Calculated properties

crystal; case; functional; remark; log10 of the net turnover frequency in s⁻¹ at 150 °C, neglecting competing reactions; log10 of the net turnover frequency in s⁻¹ at 250 °C, neglecting competing reactions; log10 of the net turnover frequency in s⁻¹ at 350 °C, neglecting competing reactions
OH-terminated amorphous HfO2 (6.7 OH nm⁻²); "reaction [C8H17O3P]H* + Hf(NMe2)4 → [C8H17O3P]Hf(NMe2)3* + HNMe2 (Hf(NMe2)4 = tetrakis(dimethylamido)hafnium) at a full inhibitor layer of octylphosphonic acid (bound by OctPO3H2 + OH* → PC8H17O3* + H* + H2O; 5.0 per nm²), less one molecule per cell,, 1.19 nm² surface unit cell, gas-phase pressure of 10 Pa"; transition-state theory on optB88-vdW//r²SCAN+rVV10; "not checked against measurements; from a constrained structure, not a true saddle; one patch of a glass that a learned potential made; the final products' energy is unknown; the reference layer relaxed to a lower form; with estimated vibrations"; -53.0; -44.4; -38.5